Calculated properties

formula & symmetry & system & method & CRTA Seebeck coefficient α at an n-type carrier density of 10²⁰ cm⁻³ and 300 K [μV K⁻¹] & Seebeck coefficient at 300 K and a hole concentration of 10²⁰ cm⁻³ in the constant relaxation time approximation [μV K⁻¹] \\
\hline
sulvanite-type copper vanadium telluride & P$\bar{4}$3m & temperature: 300, doping: 20 & a constant relaxation time in r²SCAN with spin-orbit coupling & -340 & 114 \\